Computed values

compound & system & theory & remark & result \\
\hline
H2O* + F* → HF* + OH* over Ru(0001) at an F precoverage of 11.8 per nm² & in-plane cell area 1.02 nm² & harmonic transition-state theory on rev-vdW-DF2 & this method missed its lab check on clean surfaces' barriers & log10 of the forward reaction rate per site in s⁻¹ at unit coverages and 200 °C 2.6; log10 of the forward reaction rate per site in s⁻¹ at unit coverages and 300 °C 4.4; log10 of the forward reaction rate per site in s⁻¹ at unit coverages and 400 °C 5.7 \\
the reaction Al(CH3)2Cl* → Al(CH3)2* + Cl* on Al/Ir-terminated IrAl(110) precovered with 2.9 CH2CHCH2 per nm² & 1.02 nm² cell & harmonic transition-state theory on RPBE//rev-vdW-DF2 & the layer rearranges into a higher form than its reference, and a lower one may exist; may be too fast, as any rise to the separated fragments isn't counted & log10(k1/s⁻¹), forward step, T = 200 °C -1.9; log10(k1/s⁻¹), forward step, T = 300 °C 0.6; log10(k1/s⁻¹), forward step, T = 400 °C 2.3; log10(reaction probability per collision from the gas) at 300 °C, site blocking by the layer ignored -17.9 \\
surface reaction CHCHCHC_ads → CCHCHC_ads + H_ads on single-crystal Rh(100) & - & harmonic transition-state theory on r2SCAN+rVV10//rev-vdW-DF2 & the same calculation in rev-vdW-DF2 missed its lab check on barriers & log10(k1/s⁻¹), forward step, T = 200 °C 11.6; log10(k1/s⁻¹), forward step, T = 300 °C 12.0; log10(k1/s⁻¹), forward step, T = 400 °C 12.2; log10 of the reverse rate coefficient in s⁻¹ per surface site at 300 °C, for unit coverages of the reacting species 6.1 \\
the reaction Ir(acac)(CO)2* → Ir(acac)(CO)* + CO* on Ir(111) precovered with 5.6 NH per nm² & 1.61 nm² cell, acac: acetylacetonate & harmonic transition-state theory on RPBE//rev-vdW-DF2 & the layer has a lower arrangement that the search missed; the search may have missed a lower arrangement of the layer; may be too fast, as any rise to the separated fragments isn't counted & log10(k1/s⁻¹), forward step, T = 200 °C 7.8; log10(k1/s⁻¹), forward step, T = 300 °C 8.8; log10(k1/s⁻¹), forward step, T = 400 °C 9.5; log10(reaction probability per collision from the gas) at 300 °C, site blocking by the layer ignored -10.3 \\
CH3CH2I(ads) → CH2CH2I(ads) + H(ads) on Mo(110) at a (CH3)3CN precoverage of 2.9 nm⁻² & in-plane cell area 1.75 nm² & harmonic transition-state theory on optB88-vdW//rev-vdW-DF2 & the same calculation in rev-vdW-DF2 missed its lab check on clean surfaces' barriers; the barrier may be too high, as the path starts above the reactants' lowest state; the path may rise further; only an estimate, as no saddle converged; further bonds break past the saddle & log10(k1/s⁻¹), forward step, T = 200 °C 3.9; log10(k1/s⁻¹), forward step, T = 300 °C 5.3; log10(k1/s⁻¹), forward step, T = 400 °C 6.2 \\
reaction Co(acac)3* + H* → Co(acac)2* + Hacac* on Co/Si-terminated CoSi2(110) & Hacac: acetylacetone (enol), acac: acetylacetonate & harmonic transition-state theory on optB88-vdW//rev-vdW-DF2 & the same calculation in rev-vdW-DF2 missed its lab check on barriers; only an estimate, as no saddle converged & log10 of the forward reaction rate per site in s⁻¹ at unit coverages and 200 °C 3.5; log10 of the forward reaction rate per site in s⁻¹ at unit coverages and 300 °C 5.3; log10 of the forward reaction rate per site in s⁻¹ at unit coverages and 400 °C 6.6; log10 of the reverse rate coefficient in s⁻¹ per surface site at 300 °C, for unit coverages of the reacting species -8.2 \\
the reaction Ni(CH3N(CH2)CH2CH2N(CH3)CH3)Cl2* → NiCl2* + CH3N(CH2)CH2CH2N(CH3)CH3* on Al/Ni-terminated NiAl(110) & - & harmonic transition-state theory on RPBE//rev-vdW-DF2 & - & log10(k1/s⁻¹), forward step, T = 200 °C 10.6; log10(k1/s⁻¹), forward step, T = 300 °C 11.1; log10(k1/s⁻¹), forward step, T = 400 °C 11.4; log10 of the reverse rate coefficient in s⁻¹ per surface site at 300 °C, for unit coverages of the reacting species 10.2 \\
decomposition of adsorbed RuO(OH) to adsorbed RuO and adsorbed OH on Al/Ru-terminated RuAl(110) & - & harmonic transition-state theory on r2SCAN+rVV10//rev-vdW-DF2 & the same calculation in rev-vdW-DF2 missed its lab check on barriers; the slab's lower magnetic state isn't used & log10(k1/s⁻¹), forward step, T = 200 °C 7.2; log10(k1/s⁻¹), forward step, T = 300 °C 8.2; log10(k1/s⁻¹), forward step, T = 400 °C 8.9; log10 of the reverse rate coefficient in s⁻¹ per surface site at 300 °C, for unit coverages of the reacting species 9.5 \\
elementary step CHNH2* → CHNH* + H* on the Al/Cu-terminated η2-CuAl(001) surface, with cell axes ordered b < c < a & - & harmonic transition-state theory on r2SCAN+rVV10//rev-vdW-DF2 & the same calculation in rev-vdW-DF2 missed its lab check on barriers & log10(k1/s⁻¹), forward step, T = 200 °C 3.6; log10(k1/s⁻¹), forward step, T = 300 °C 5.3; log10(k1/s⁻¹), forward step, T = 400 °C 6.5; log10 of the reverse rate coefficient in s⁻¹ per surface site at 300 °C, for unit coverages of the reacting species 2.0 \\
reaction Mo((CH3)3CN)2* → Mo(CH3C(CH2)(CH3)N)((CH3)3CN)* + H* on Si-terminated Mo5Si3(110) & - & harmonic transition-state theory on rev-vdW-DF2 & this method missed its lab check on barriers & log10(k1/s⁻¹), forward step, T = 200 °C -1.8; log10(k1/s⁻¹), forward step, T = 300 °C 0.8; log10(k1/s⁻¹), forward step, T = 400 °C 2.6; log10 of the reverse rate coefficient in s⁻¹ per surface site at 300 °C, for unit coverages of the reacting species -4.6 \\
Cl elimination from cyclo[CH(SiCl2)CHCHCHCH]* to cyclo[CH(SiCl)CHCHCHCH]* + Cl* on C49-TiSi2(021) with Si termination (axes a < c < b) & - & harmonic transition-state theory on optB88-vdW//rev-vdW-DF2 & the same calculation in rev-vdW-DF2 missed its lab check on barriers & log10(k1/s⁻¹), forward step, T = 200 °C 9.4; log10(k1/s⁻¹), forward step, T = 300 °C 10.0; log10(k1/s⁻¹), forward step, T = 400 °C 10.4; log10 of the reverse rate coefficient in s⁻¹ per surface site at 300 °C, for unit coverages of the reacting species 5.2 \\
the reaction Ni(CH2CHCH2)(Cp)* → Ni(CH2CHCH)(Cp)* + H* on Si-terminated NiSi2(111) precovered with 5.2 CH2CHCH2 per nm² & 1.15 nm² cell & harmonic transition-state theory on r2SCAN+rVV10//rev-vdW-DF2 & the same calculation in rev-vdW-DF2 missed its lab check on clean surfaces' barriers; the surface itself rearranges; the layer rearranges into a lower form than its reference; the layer has a lower arrangement that the search missed; counts from the reactant's rearranged layer; the top may be too high, as its layer is in a higher form than the reactant's; the search may have missed a lower arrangement of the layer; may be too fast, as any rise to the separated fragments isn't counted & log10(k1/s⁻¹), forward step, T = 200 °C -5.2; log10(k1/s⁻¹), forward step, T = 300 °C -2.1; log10(k1/s⁻¹), forward step, T = 400 °C 0.0 \\